Calculated properties

Calculations on the thermal ALD cycle Ni(CO)4 / purge / HCHO / purge for Ni on Ni(111) (doses: 10 Pa for 2 s then 100 Pa for 10 s, with 5 s purges) with a mean-field microkinetic model on r2SCAN+rVV10//rev-vdW-DF2 (worse than guessing on published processes) (remark: this model missed its lab check; the model has no sink for the precursor's carbon, so any that stays limits growth; saturation is unsure, as dense layers rebuild the surface; unlimited, CVD-like growth from an endless supply of gas, with solid C favoured; not yet steady) yield a net Ni deposition per ALD cycle at 300 °C of 300 atoms/nm².
Calculations on thermal atomic layer deposition of NiSi from Ni(EtCp)2 and SiH2I2 (pulsed in that order) on NiSi(111) terminated by both Ni and Si (doses: 10 Pa for 2 s then 100 Pa for 10 s, with 5 s purges) with a mean-field microkinetic model on rev-vdW-DF2 (worse than guessing on published processes) (remark: this model missed its lab check; growth from the precursor alone may be false; the model has no sink for the precursor's carbon, so any that stays limits growth; some by-products' volatility is assumed; by-products leave only because the model's crowding weakens their binding; self-limited growth, off the film's composition, with solid C favoured) yield a net Ni deposition per ALD cycle at 300 °C of 5.0 atoms/nm² and a net Si deposition per ALD cycle at 300 °C of 2.8 atoms/nm².